[rev-vdW-DF2] reaction IrCl* → Ir* + Cl* on Al/Ir-terminated IrAl(110) precovered with 6.8 Al(CH3) per nm², lateral cell area: 1.02 nm² (remark: this method puts whole depositions too far uphill; the layer rearranges into a higher form than its reference, and a lower one may exist; an adsorbed state may be short-lived): surface reaction energy ΔE, each adsorbate in its own cell = 1.80 eV
[r2SCAN+rVV10//rev-vdW-DF2] RuCl2(CO)(a) → RuCl2(a) + CO(a), RuAl(110), Al/Ru termination (remark: this method puts whole depositions too far uphill; the slab's lower magnetic state isn't used): surface reaction energy ΔE, each adsorbate in its own cell = -0.09 eV